Simulation summary

[r²SCAN] zincblende CdS (F-43m), In_Cd center: distance from the In atom to its nearest neighbour, S (charge +1) = 2.46 Å, displacement of the In atom from the lattice site (charge +1) = 0.01 Å